Calculated properties

Crystal & Symmetry & observed & Method & Result \\
\hline
ZnRu$_{2}$(NH$_{3}$)$_{6}$Br$_{7}$ & P2$_{1}$/m, no. 11 & - & r2SCAN+rVV10 & magnetization 0.026 T \\
AgPb$_{3}$Br$_{6}$Cl$_{2}$ & C2/m, no. 12 & - & r2SCAN+rVV10 & magnetization 0.029 T; spin polarization of the density of states at the Fermi level -47 % \\
Rb$_{2}$PuBr$_{4}$F$_{2}$ & P-1, no. 2 & - & r2SCAN+U & magnetization 0.16 T \\
CuMnFeTe$_{4}$ & P4$_{1}$22, no. 91 & - & r²SCAN & magnetization 0.41 T; spin polarization of the density of states at the Fermi level 56 % \\
Ti$_{4}$Co$_{2}$Ge$_{5}$ & Ibam, no. 72 & - & r²SCAN & magnetization 0.094 T; spin polarization of the density of states at the Fermi level 8 % \\
Na$_{5}$Fe$_{3}$F$_{14}$ & P4/mnc, no. 128 & Na5Fe3F14 (γ, P42212): saturation moment per atom = 0.226 μB (powder, extrapolated to 0 K) & r2SCAN+U & magnetization 0.21 T \\
Sr4Sb2N & I4/mmm & - & r2SCAN+rVV10 & magnetization 0.018 T; spin polarization of the density of states at the Fermi level -22 % \\
Cr$_{3}$Nb$_{5}$Se$_{20}$ & Pm, no. 6 & - & r2SCAN+rVV10 & magnetization 0.17 T; spin polarization of the density of states at the Fermi level 1 % \\
K$_{3}$Pt$_{2}$O$_{6}$ & R-3, no. 148 & - & r²SCAN & magnetization 0.064 T; spin polarization of the density of states at the Fermi level -81 % \\
KCuScCl6 & C2 & - & r2SCAN+rVV10 & magnetization 0.049 T \\
K$_{4}$AgPu$_{3}$O$_{12}$ & C2/m, no. 12 & - & r2SCAN+U & magnetization 0.19 T \\
PbAm$_{3}$I$_{8}$ & P3m1, no. 156 & - & r2SCAN+rVV10 & magnetization 0.48 T \\
CuNiPdSe$_{4}$ & Imma, no. 74 & - & r²SCAN & magnetization 0.082 T; spin polarization of the density of states at the Fermi level 47 % \\
CuMgRhO$_{4}$ & Imma, no. 74 & - & r²SCAN & magnetization 0.31 T; spin polarization of the density of states at the Fermi level -100 % \\
RbBiCuCl$_{6}$ & C2, no. 5 & - & r2SCAN+U+rVV10 & magnetization 0.042 T \\
K$_{4}$ThPu$_{3}$Se$_{8}$ & R-3m, no. 166 & - & r2SCAN+rVV10 & magnetization 0.38 T; spin polarization of the density of states at the Fermi level 100 % \\
FeNi$_{5}$Ir$_{6}$ & Immm, no. 71 & - & r²SCAN & magnetization 0.13 T; spin polarization of the density of states at the Fermi level 6 % \\
BaCoCr2O8 & C2/m & - & r2SCAN+U & magnetization 0.19 T \\
Sr$_{5}$Zn$_{2}$Bi & I4/mcm, no. 140 & - & r²SCAN & magnetization 0.074 T; spin polarization of the density of states at the Fermi level 44 % \\
NaCeScCl$_{6}$ & C2/c, no. 15 & - & r2SCAN+U & magnetization 0.094 T \\
SrCa$_{3}$Au & Pm-3m, no. 221 & - & r²SCAN & magnetization 0.002 T; spin polarization of the density of states at the Fermi level 5 % \\
CoNiGa2 & P4/mmm & - & r²SCAN & magnetization 0.28 T; spin polarization of the density of states at the Fermi level 19 % \\
C$_{24}$H$_{16}$Cl$_{2}$CuN$_{2}$O$_{4}$ & P-1, no. 2 & - & r2SCAN+rVV10 & magnetization 0.023 T \\
MnCuZn$_{2}$ & Fm-3m, no. 225 & - & r²SCAN & magnetization 0.83 T; spin polarization of the density of states at the Fermi level -22 % \\
Sc$_{6}$IrZn$_{3}$ & P2$_{1}$/m, no. 11 & - & r²SCAN & magnetization 0.038 T; spin polarization of the density of states at the Fermi level 33 % \\
Ba$_{3}$SrCu$_{2}$ & C2/m, no. 12 & - & r2SCAN+rVV10 & magnetization 0.012 T; spin polarization of the density of states at the Fermi level 2 % \\
Cs$_{3}$Mn$_{4}$P$_{12}$O$_{36}$ & Cm, no. 8 & - & r2SCAN+U & magnetization 0.13 T \\
KNiUSe$_{3}$ & Cmcm, no. 63 & - & r2SCAN+rVV10 & magnetization 0.077 T; spin polarization of the density of states at the Fermi level 100 % \\
CuMgCoF$_{6}$ & C2/c, no. 15 & - & r2SCAN+U & magnetization 0.23 T \\
LaFe$_{3}$Al$_{9}$ & C2/m, no. 12 & - & r²SCAN & magnetization 0.29 T; spin polarization of the density of states at the Fermi level -21 % \\
GdScSb & P4/nmm, no. 129 & - & r2SCAN+rVV10 & magnetization 0.070 T; spin polarization of the density of states at the Fermi level 42 % \\
Ba$_{8}$In$_{2}$Sn & C2/m, no. 12 & - & r²SCAN & magnetization 0.045 T; spin polarization of the density of states at the Fermi level 90 % \\